formula  system  functional  remark  surface reaction energy ΔE, each adsorbate in its own cell [eV]
surface reaction CH3OH_ads → CH3O_ads + H_ads on Mo(321) with 3.0 × 10¹⁴ cm⁻² of preadsorbed (CH3)3CN  simulation cell of 1.67 nm² in the surface plane  rev-vdW-DF2  not checked against measurements; the layer has a lower arrangement that the search missed; the search may have missed a lower arrangement of the layer  -1.79
the reaction Ir(CH2CHCH)(CO)3* → Ir(CO)3* + CH2CHCH* on Ir(100)  -  optB88-vdW//rev-vdW-DF2  this method puts whole depositions too far uphill  -0.35